{"compound": "tetragonal ordered Al0.5Ga0.5P", "space_group": "P-4m2, No. 115", "method": "DFT (LDA)", "average volume per atom [Å³ per atom]": 20}